Computed values

Formula	Space group	Functional	Density of electronic states at εF [per eV per atom]
Ni1 Pt3 Sc2	Cmmm, No. 65	r2SCAN	0.34
Cu2 Nb1 Si4 V1	P4mm, No. 99	r2SCAN	0.16
Ir9 La1 Sr2	R-3m, No. 166	r2SCAN	0.80
Sr3Rh7B2	R-3m	r2SCAN	0.60
Pd1 Rh2 Sc4 Sn1	R-3m, No. 166	r2SCAN	0.49
Fe1 Sc3 Zn2	P4/mmm, No. 123	r2SCAN	0.89
Co2RuZnN	P4/mmm	r2SCAN	0.45
Ag2 Ge1 Sr1 Te4	I222, No. 23	r2SCAN+rVV10	0.057
ordered BaPd3Sn0.5Si0.5	C2/m, No. 12	r2SCAN	0.41
BaSr3Mg4	P4/mmm	r2SCAN	0.85
Mn1 Ru1 Ta1 Zr1	P4mm, No. 99	r2SCAN	0.23
Au4 Cu4 Pd5	I4/m, No. 87	r2SCAN	0.38
Ge2 Ir3 P2	P21/c, No. 14	r2SCAN	0.35
Cu1 Zr3	Cmcm, No. 63	r2SCAN	1.11
Ag5 Sn1 Zn1	P4/mmm, No. 123	r2SCAN	0.33
Cu1 Pt1 Ru1 Ti1	Pmmm, No. 47	r2SCAN	0.69
CuAuSn6	C2/m	r2SCAN	0.47
Au1 Mg1 Pt1 Sc1	F-43m, No. 216	r2SCAN	0.45
ordered Hf0.5Zr0.5Cu	P4/mmm, No. 123	r2SCAN	0.62
ScPd3Sn	Cmcm	r2SCAN	0.42
Nb1 V1 W6	Cmmm, No. 65	r2SCAN	0.38
Cu2HgGeTeSe3	Cm	r2SCAN+rVV10	0.011
Ba3Mg2Sb4	C2/m	r2SCAN+rVV10	0.096
Ir1 P1 Sr2	Amm2, No. 38	r2SCAN+rVV10	0.28